DFT-PBEsol run on Re₃S₅Se, nanosheet (remark: doubtful) finished: work function = 4.22 eV
SCAN run on W2HfMoS4Se4, sheet (remark: doubtful) finished: work function = 5.86 eV
optB88-vdW run on TiSSe, nanosheet (remark: doubtful) finished: work function = 5.60 eV
DFT-PBE run on GeSc₂S₂Te₂, nanosheet (remark: doubtful) finished: work function = 5.16 eV
DFT-r2SCAN run on CuAlPBr, nanosheet, in-plane ε_xx = ε_yy = -0.5% (remark: doubtful) finished: work function = 4.52 eV
DFT-r2SCAN run on CuSnO2, sheet, -1% uniaxial strain along a shortest lattice vector (remark: doubtful) finished: work function = 5.25 eV
DFT-PBEsol run on GeBi₂Te₄, nanosheet, in-plane ε_xx = ε_yy = +6% (remark: doubtful) finished: work function = 5.57 eV
revPBE run on CoTe2, sheet, +1% biaxial strain in its plane finished: work function = 4.82 eV
DFT-r2SCAN run on HfSnZr₂Te₈, nanosheet finished: work function = 5.31 eV
DFT-PBEsol run on tantalum ditelluride, nanosheet finished: work function = 4.52 eV
MS2 run on TiZrSe₂Te₂, nanosheet, lattice parameters set to HfZrSe₂Te₂ values (remark: doubtful) finished: work function = 4.92 eV
RPBE run on MoVS₄, nanosheet finished: work function = 5.38 eV
DFT-PBE run on MoReS₄, nanosheet, in-plane ε_xx = ε_yy = +1.2% finished: work function = 4.47 eV
DFT-PBEsol run on WMoS4, sheet, +0.5% uniaxial strain in its plane, at right angles to a shortest lattice vector (remark: doubtful) finished: work function = 5.67 eV
revPBE run on CuO, sheet, -1.2% uniaxial strain in its plane, at right angles to a shortest lattice vector finished: work function = 4.58 eV
DFT-PBE run on BiTaSe₄, nanosheet, -1% in-plane uniaxial strain perpendicular to the shortest lattice vector finished: work function = 5.51 eV